Simulation summary

Calculations on a freestanding 1.43 nm thick membrane with (001) surface orientation, made of Ru2Al3 (#139) (10 atomic layers, both faces Al-terminated and cut 1.26 Å above the next Ru layer) with r2SCAN meta-GGA (remark: this method missed its lab check on elements' work functions) yield a Φ of 3.30 eV.

With r2SCAN+rVV10, we obtain for the reaction Zn(C2H5)2(g) + NH2* → NH(ZnC2H5)* + C2H6(g) (exchange with a surface group; the two bonds swap partners) at a surface Al atom on (10-10) face of AlN, otherwise bare (a neighbouring N bears H, 1.23 nm² cell) (remark: not checked against measurements; a barrierless path may exist; a higher saddle may lie on the way; a lower path may exist; the saddle covers only a later part of the step; the saddle covers only part of the step) a reverse barrier height measured from the adsorbed product state of 0.36 eV.

Calculations on the reaction Ru(Me-amd)(CO)2* → Ru(Me-amd)(CO)* + CO* on Al/Ru-terminated RuAl(110) (Me-amd: N,N'-dimethylacetamidinate) with rev-vdW-DF2 (remark: an earlier saddle may be higher) yield a d(Ru–O) at the transition state for the bond being cleaved of 2.79 angstrom, a ν_imag of the transition state (magnitude, slab frozen) of 107 cm^-1, a Bader charge on the adsorbate in the transition state (net) of -1.61 e and a zero-point energy correction to the forward activation energy of -0.01 eV.

With B3LYP-D4/C-PCM, we obtain for the first intermediate in the aqueous oxidation of the Si-H bond of Si(SiH3)2(OH)-H (a cluster model of silicon) by peracetic acid with HF (3 further explicit waters, etchant at 1 mol/L, its parts already together, multistep oxidation; at this point: adduct) a Si–H distance to the leaving group of 1.483 angstrom.

Calculations on the gas-phase dissociation ScCl2(OSiMe3)⁺ → ScCl2⁺ + OSiMe3 with ωB97M-V//ωB97X-D3(BJ) (remark: not checked against measurements) yield an energy change on dissociation at 0 K of 3.57 eV.

Calculations on a single Sb_Si substitution in the top atomic plane of the Si-terminated (10-11) surface of hexagonal MoSi2 with rev-vdW-DF2 (remark: this method missed its lab check on pure metals) yield a ΔE for host + SbH3(g) → host with Sb in place of one Si + 3/2 H2(g) + Si(s) of -2.13 eV and a segregation energy relative to the equivalent site 4.5 Å below the surface (negative if this site is favored) of -2.76 eV.

Calculations on Al on Ge's site next to Si on Ge's site in α-quartz GeO2 (P3121) (charge 0, spin 1/2, about C1 symmetry, nucleus: Ge with 4 O at 1.72 to 1.82 Å, 1.82 Å from the atom with the most spin) with DD-PBE0 on HSE06 geometries (remark: HSE06, which gave the structure, may spread the hole too far) yield a ⁷³Ge quadrupolar coupling constant of -41.5 MHz and a N↑ − N↓ in the atom's Voronoi cell of -0.008 electrons.

With DFT (PBEsol), we obtain for Ti-alloyed polar Pca2₁ Hf0.25Zr0.75O2 with Ti on 6.25% of cation sites (stress-free, one quasi-random Zr23Hf7Ti2O64 cell, lowest unconstrained path found for polarization reversal in 32 formula units) (remark: not checked against measurements; may be too low; the saddle is unconfirmed) a transition-state energy for polarization switching, relative to the initial polar state of 36.7 meV per formula unit.

Calculations on vacancy-compensated, anion-doped Pca2₁ Hf0.5Zr0.5O2 with N on 3.12% of anion sites and 1.56% of O sites empty (clamped to the polar phase's (111) plane at -2% biaxial strain, in its own lowest orientation, one quasi-random Hf16Zr16O61N2 cell) with HSE06 on r2SCAN+rVV10 geometries (remark: not checked against measurements) yield a total energy relative to the ferroelectric orthorhombic (Pca2_1) film of -0.1 meV per formula unit.

Calculations on a S-on-C substitution adjacent to a Ga-on-Si substitution in 4H-SiC (4H polytype, charge 0, spin 1/2, on the hexagonal site of C and the hexagonal site of Si, about C1 symmetry, nucleus: Ga with 3 C at 1.94 to 1.95 Å and 1 S at 2.28 Å, part of the defect, 3.63 Å from the atom with the most spin) with PBEsol on HSE06 geometries (remark: may not be the lowest state of this charge; the cell is far too small for this state; sensitive to the k-mesh) yield a ⁶⁹Ga nuclear quadrupole coupling eQV_zz/h of 66.8 MHz and a N↑ − N↓ in the atom's Voronoi cell of 0.000 electrons.

With r2SCAN meta-GGA, we obtain for an O atom (bonded to 1 In, 1 Ga and 1 Zn; 3.49 Å from the defect) at an O vacancy holding one H (charge -1; as H on metal; the missing O was bonded to 1 In, 2 Ga and 1 Zn; nearest metals Ga at 1.5 Å, Zn at 1.7 Å, In at 2.4 Å, Ga at 2.5 Å and Ga at 2.9 Å) in amorphous InGaZnO4 (remark: not checked against measurements; a learned potential made the glass; it may ionize in a larger cell; metals trap two of the electrons, and in HSE06 such forms are almost never as stable as charge +1; without the cell's charged background, about 0.2 eV higher per unit of positive charge; with the core hole its sign may differ) an initial-state ΔBE(O 1s) vs. the O mean in the defect-free film of -0.38 eV and an initial-state O 1s core-level binding energy shift relative to the same atom in the defect-free structure of -0.17 eV.

With G0W0@ωB97X-D3(BJ)//ωB97X-D3(BJ), we obtain for gaseous ZnCl(OAc) (name: (acetato)chlorozinc) an electron binding energy of occupied level 1, numbered downward from the highest with degenerate levels taken together of 11.2 eV.

Calculations on gaseous MgCp(SiH3) (name: (cyclopentadienyl)(silyl)magnesium) with G0W0@ωB97X-D3(BJ)//ωB97X-D3(BJ) (remark: not checked against measurements) yield an electron binding energy of occupied level 2, numbered downward from the highest with degenerate levels taken together of 9.1 eV, an electron binding energy of occupied level 3, numbered downward from the highest with degenerate levels taken together of 11.8 eV, an electron binding energy of occupied level 4, numbered downward from the highest with degenerate levels taken together of 13.3 eV, an electron binding energy of occupied level 5, numbered downward from the highest with degenerate levels taken together of 13.8 eV, an electron binding energy of occupied level 6, numbered downward from the highest with degenerate levels taken together of 14.0 eV and an electron binding energy of occupied level 7, numbered downward from the highest with degenerate levels taken together of 16.9 eV.

Calculations on an O atom (bonded to 2 Ga and 1 Zn; 3.32 Å from the defect) at an O vacancy (charge +2; the missing O was bonded to 3 Ga; nearest metals Ga at 1.8 Å, Ga at 2.4 Å, Ga at 2.6 Å, Ga at 2.9 Å and Ga at 3.3 Å) in a-GaZnO (Ga:Zn = 5:1) with HSE06 on r2SCAN geometries (remark: such values missed their lab check; a learned potential made the glass; includes a lasting rearrangement of the glass) yield an oxygen-17 quadrupolar coupling C_Q of 4.65 MHz.

With ωB97M-V//ωB97X-D3(BJ), we obtain for the gas-phase proton-transfer reaction SiHCl2NH2 + NH3 → SiHCl(NH2)2 + HCl a ΔH of reaction at 298 K of 24.8 kJ mol⁻¹, a ΔrG(100 °C, 1 bar) of 28.0 kJ mol⁻¹, a ΔrG(200 °C, 1 bar) of 28.5 kJ mol⁻¹, a ΔrG(300 °C, 1 bar) of 28.8 kJ mol⁻¹ and a ΔrG(400 °C, 1 bar) of 28.9 kJ mol⁻¹.

Calculations on the etch step (*O)2SiF2 + HF(g) + NH3(g) → (*O)SiF3 + *OH + NH3(g) (HF breaking the Si-O back bond, with NH3 as the proton's relay) on amorphous SiO2 with a surface OH concentration of 4.1 × 10¹⁴ cm⁻² (at a site where one Si atom starts bonded to F at 1.58, F at 1.58, O at 1.59, O at 1.61 Å, 1.45 nm² cell) with HSE06-D3(BJ)//r2SCAN+rVV10 (remark: not checked against measurements; one patch of a glass that a learned potential made; one site of one small amorphous model; the reference surface relaxed to a lower form; the surface is metastable, as it has a lower form) yield a reaction energy from the separated reactants to the separated products of -0.27 eV and a lowest reaction energy found among the sites, separated reactants to separated products of -0.48 eV.